{"compound": "Zr7O11N2", "space_group": "P1, No. 1", "method": "r2SCAN", "density [g/cm³]": 5.96, "energy above competing phases [meV/atom]": 36, "cohesive energy [eV/atom]": 7.40}
{"compound": "LiHfAl6", "space_group": "Fm-3m, No. 225", "method": "r2SCAN", "density [g/cm³]": 4.39, "energy above competing phases [meV/atom]": 19, "cohesive energy [eV/atom]": 3.94, "states at Fermi level [per eV per atom]": 0.26}